Simulation summary

Compound & Space group & Case & Theory & Lowest ω_opt(Γ) (< 0 if imaginary) [1/cm] \\
\hline
rubidium palladium telluride (Rb2PdTe2) & Immm & biaxial ε_∥ = +3%, (001) plane & LDA & 42.33 \\
β-GaAlO3 & - & +3.6% (010) biaxial strain, out-of-plane dimension fixed & PBE & 112.0 \\
Br1 Cu1 I1 Li1 & P3m1 & - & optB88-vdW & 52.29 \\
potassium zinc phosphide (KZnP) & P63/mmc & +2% (0001) biaxial strain, out-of-plane dimension fixed & PET-OMat-S+D3(BJ) (machine-learned potential) & 58.43 \\